Computed values

Within DFT (r2SCAN), rhombohedral ZrTe [No. 166] (remark: the magnetic order is undecided) is found to have a largest atomic magnetic moment of 0.34 μB, a magnetic polarization J of 0.06 T, a magnitude of the spin polarisation P at the Fermi energy of 49 % and a ferromagnetic stabilization energy relative to the lowest competing magnetic order of -0.2 meV per magnetic atom.

orthorhombic BaAgCuSe2 [No. 62] was studied in DFT (r2SCAN), where its net magnetization equals 0.00 μ_B/atom.

Within DFT (r2SCAN), Sc4O3N2 [Cmcm] is found to have a net magnetization of 0.00 μ_B/atom.

Within DFT (r2SCAN), orthorhombic MnFeCo2Si6 [No. 71] is found to have an atomic volume of 11.7 Å³ per atom.

orthorhombic Tl2GaCl9 [No. 20] was studied in r2SCAN+rVV10, where its atomic volume equals 29.2 Å³ per atom.

Within hybrid DFT (HSE06), Pb4ZnBeSi4O14 [P-4] is found to have a computed energy band gap of 4.28 eV.

Within r2SCAN+rVV10, orthorhombic Cs2S2 [No. 71] is found to have a net magnetization of 0.00 μ_B/atom.

Within DFT (r2SCAN), hexagonal NaY7C4 [No. 187] (no spin) is found to have a crystallographic density Dx of 4.08 g/cm^3, an atomization energy per atom of 5.36 eV atom⁻¹ and a total DOS at the Fermi energy of 0.392 per eV per atom.

rhombohedral GeSi6C7 [No. 146] was studied in DFT (r2SCAN), where its crystallographic density Dx equals 3.66 g/cm^3, its energy above the convex hull of competing phases equals 54 meV per atom and its atomization energy per atom equals 6.29 eV atom⁻¹.

orthorhombic CaTe2O7 [No. 74] was studied in DFT (r2SCAN), where its rigidity modulus equals 80 GPa and its elastic modulus (E) equals 196 GPa.

BaPt2In2 [I4/mmm] was studied in DFT (r2SCAN), where its B0 equals 84 GPa.

Within DFT (r2SCAN), rhombohedral LaGdAl2O6 [No. 155] (remark: the magnetic order is undecided) is found to have a largest atomic magnetic moment of 6.88 μB, a magnetic polarization J of 0.77 T and a ferromagnetic stabilization energy relative to the lowest competing magnetic order of 0.0 meV per magnetic atom.

Within DFT (r2SCAN), triclinic Tl2NbV5O16 [No. 2] is found to have a net magnetization of 0.00 μ_B/atom.

PbGaF7 [P21] was studied in r2SCAN+rVV10, where its net magnetization equals 0.00 μ_B/atom.

Within r2SCAN+rVV10, orthorhombic YBiS3 [No. 62] is found to have a B0 of 61 GPa.

tetragonal HoHfPt6 [No. 123] was studied in DFT (r2SCAN) (remark: 4f levels left out), where its computed energy band gap equals 0.00 eV.

Sn2NbVB4O6N4 [P312] was studied in DFT (r2SCAN), where its largest atomic magnetic moment equals 1.35 μB, its magnetic polarization J equals 0.00 T and its ferromagnetic stabilization energy relative to the lowest competing magnetic order equals -7 meV per magnetic atom.

Within r2SCAN+rVV10, Sr5Te2S3 [R-3m] is found to have a net magnetization of 0.00 μ_B/atom.

Within r2SCAN+rVV10, trigonal CsTaWN4 [No. 164] is found to have a computed energy band gap of 1.19 eV.

rhombohedral Ba7V4O17 [No. 166] was studied in hybrid DFT (HSE06), where its computed direct gap Eg^dir equals 4.74 eV, its crystallographic density Dx equals 4.68 g/cm^3 and its energy above the convex hull of competing phases equals 65 meV per atom.

orthorhombic ScTiCo2Si2 [No. 31] was studied in DFT (r2SCAN), where its atomic volume equals 13.8 Å³ per atom.

Within r2SCAN+rVV10, DyAl3C3 [Pbca] is found to have an atomic volume of 12.4 Å³ per atom.

Within r2SCAN+rVV10, a rhombohedral NaGaSnP2(10-11) slab [No. 160] (remark: may be polar) is found to have a γ_surf of 0.79 J m⁻².

trigonal AgPt2IrSe6 [No. 162] was studied in r2SCAN+rVV10, where its net magnetization equals 0.00 μ_B/atom.